| crystal | space group | case | method | E_vac − E_F [eV] |
|---|---|---|---|---|
| LaNiPN | P4/nmm | (101) surface, ending in La over Ni | r²SCAN | 2.0 |
| Pd2CoTe2 | Ibam, orthorhombic | (110) surface, outermost layer Pd, subsurface Te | r²SCAN | 4.6 |
| CoFe3 | Cmcm, orthorhombic | (110) surface, outermost layer FeCo, subsurface 2 Fe | r²SCAN | 4.2 |
| BiGa4As3 | Amm2, orthorhombic | (011) surface, outermost layer a half layer of Ga, subsurface BiAs | r²SCAN+rVV10 | 4.8 |
| Ga3Ir | P42/mnm, tetragonal | (100) surface, outermost layer 2 Ga, subsurface Ir | r²SCAN | 4.2 |
| orthorhombic SnPd | - | (100) surface, outermost layer Sn, subsurface Pd | r²SCAN | 4.4 |
| Pt3Ge2 | Cmcm, orthorhombic | (010) surface, outermost layer 2 Pt, subsurface Ge | r²SCAN | 5.0 |
| CsCl-type InNi | - | (111) surface, outermost layer In, subsurface Ni | r²SCAN | 4.5 |
| Al3Co4Ge | Pmmm, orthorhombic | (011) surface, outermost layer a half layer of CoAl, subsurface CoAl and CoGe | r²SCAN | 4.2 |
| SnYb | P4/mmm, tetragonal | (001) surface, outermost layer Sn, subsurface Yb | r²SCAN | 4.9 |
| Mo5Ta | C2/m, monoclinic | (001) surface, outermost layer Mo, subsurface Mo, Mo and Ta | r²SCAN | 3.8 |
| Nb9Ni4Ge | I4/mcm | (101) surface, ending in half a plane of Nb over Ni, Nb, Nb, NbGe, Nb, Nb, Ni, 2 Nb, 2 Ni, 2 Nb, Ni, Nb, Nb, NbGe, Nb, Nb, Ni, 2 Nb and 2 Ni | r²SCAN | 3.9 |
| Co4Y3B4N3 | I4/mmm, tetragonal | (101) surface, outermost layer Co, subsurface B, N and Y | r²SCAN | 3.8 |
| InLa3B | Pm-3m, cubic | (110) surface, outermost layer a half layer of La, subsurface LaInB | r²SCAN | 2.3 |
| SmPdP | P63/mmc | (10-10) surface, ending in half a plane of Sm over PdP | r²SCAN | 2.3 |
| ScRhAs | P-62m | (10-10) surface, ending in Rh over As | r²SCAN | 4.1 |
| Ir2CaBa3O9 | P-3m1, trigonal | (01-12) surface, outermost layer a half layer of O, subsurface BaIr | r²SCAN | 3.9 |
| C16 RhZr2 | - | (110) surface, outermost layer Zr, subsurface 2 Rh | r²SCAN | 3.5 |
| Pd5Ge | C2/m | (11-2) surface, ending in 2 Pd over PdGe | r²SCAN | 5.0 |
| WMo | P4/nmm | (101) surface, ending in half a plane of Mo over WMo | r²SCAN | 3.9 |
| Cu2CdSnSeS3 | Cm | (010) surface, ending in CuS over CuS | r²SCAN | 5.7 |
| Rh2LaSi2 | I4/mmm, tetragonal | (001) surface, outermost layer a half layer of La, subsurface Si | r²SCAN | 2.3 |
| YCu7O12 | Im-3 | (110) surface, ending in half a plane of O over 2 O and O | r²SCAN | 6.3 |
| Pt2Pd3Mn | Cmmm, orthorhombic | (010) surface, outermost layer PdPt, subsurface MnPd | r²SCAN | 5.2 |